{"compound": "zincblende gallium monoarsenide", "space_group": "F-43m", "system": "substitutional N on the As site neighboring a missing Ga atom (NAs–VGa), charge -2, spin 1/2, about C1 symmetry, nucleus: As with 3 Ga at 2.43 to 2.47 Å, 3.52 Å from the atom with the most spin", "method": "PBEsol on HSE06 geometries", "⁷⁵As nuclear quadrupole coupling constant [MHz]": 32.7, "net spin within the atom's Voronoi cell [electrons]": 0.172}